## ordered Mg$_{0.5}$Zn$_{0.5}$Se [#31], (100) face, film thickness 4.1 Å
HSE results
surface formation energy: 0.3 J m-2

## MAB phase AlMo$_2$B$_2$
r²SCAN results
DOS near E$_F$ (about ±0.4 eV): 0.417 states/eV per atom

## FeSeS [P21/c], (010) surface, 5.5 Å film
r2SCAN+rVV10 results
ionization energy: 5.3 eV

## Co$_{21}$Mn$_2$B$_6$ [#225], C dopant on a B site (CB), 1 of 6 replaced
r²SCAN results
lattice parameter a: 10.40 Å
mean dopant–neighbour distance over the 8 closest atoms: 2.039 Å
change in cell volume per atom: -0.204 %

## Al$_8$In [#139], (100) face, film thickness 17.6 Å
MS1 results
DOS near E$_F$ (about ±0.2 eV): 0.406 states/eV per atom

## Pt$_5$Ni$_3$Si$_8$Ge$_8$ [#139]
r2SCAN+rVV10 results
calculated band gap: 0.0 eV

## Cr2Pd9Zn [P4/mmm], Mo substituting for Cr, 1 in 8
r²SCAN results
remark: not the ground state; doubtful: it includes the strain energy of another functional's geometry
energy of substitution: -0.3 eV

## BaZn2SiGeO7 [P21/m]
Hartree-Fock results
calculated band gap: 13.4 eV

## Si7C2Ge5 [C2], neutral C vacancy, 56-atom cell, from the pure elements
HSE results
formation energy E$_f$: 2.2 eV

## CoSe [R3m], Bi substituting for Se, 1 in 15
r²SCAN results
DOS near E$_F$ (about ±0.4 eV): 0.674 states/eV per atom

## Cu$_2$Ti$_3$O [#213]
r²SCAN results
DOS near E$_F$ (about ±0.4 eV): 0.908 states/eV per atom

## Al$_5$In$_2$Sb$_7$ [#44], Sn dopant on a Sb site (SnSb) (site 1 of 4), 1 of 14 replaced
r²SCAN results
lattice parameter a: 4.380 Å
lattice constant b: 31.21 Å
lattice constant c: 6.345 Å
mean dopant–neighbour distance over the 4 closest atoms: 2.733 Å
change in cell volume per atom: 0.076 %

## BaCaAu2 [Fm-3m], (110) surface, 8.0 Å film
PET-MAD-S 1.6 (machine-learned potential) results
surface formation energy: 0.5 J m-2

## H$_2$CuSeO$_5$ [#2], S dopant on an O site (SO) (site 5 of 5), 1 of 20 replaced
DD-r2SCANH results
remark: doubtful
calculated largest eigenvalue gap in the neighborhood of the Fermi level: 4.192 eV

## Sn3GeSi8 [P3m1], neutral Sn vacancy (next to 3 Ge and 1 Sn), 48-atom cell, from the pure elements
r²SCAN results
remark: doubtful
formation energy E$_f$: 2.0 eV

## IrV$_3$ [#225], (110) face, film thickness 4.2 Å
GGA-PBEsol results
WF: 4.7 eV

## CrTa$_4$, slab model of the (100) surface, ~7 Å slab cut parallel to {210} of the cubic parent structure, with Hf occupying the outermost Ta sites
GGA-PBEsol results
DOS near E$_F$ (about ±0.2 eV): 1.301 states/eV per atom

## bismuth selenobromide (BiSeBr), Sb dopant on a Se site (SbSe) in a sheet, 1 of 12 replaced
r²SCAN results
remark: doubtful
WF: 6.0 eV

## EuMg$_2$, slab model of the (10$\bar{1}$0) surface, ~11 Å thick, outermost Eu replaced by Y
GGA-PBEsol results
WF: 3.3 eV

## GeSi$_6$C$_6$Sn [#8], neutral C on the Si site (CSi) (site 1 of 6), 28-atom supercell, referenced to the pure elements
r²SCAN results
formation energy E$_f$: 4.9 eV

## YBiO4 [P2/c], (001) surface, 10.9 Å film
HISS results
electron affinity: 5.8 eV

## TiMo2NbC4 [C2/m], (010) surface, 6.1 Å film
HSE results
DOS near E$_F$ (about ±0.2 eV): 0.363 states/eV per atom

## TlSe-type In$_{0.5}$Ga$_{0.5}$Se
MN12-SX results
DOS near E$_F$ (about ±0.4 eV): 0.118 states/eV per atom

## InPdPtLa [#187], (11$\bar{2}$0) face, film thickness 11.5 Å
optB88-vdW results
remark: doubtful
DOS near E$_F$ (about ±0.2 eV): 0.499 states/eV per atom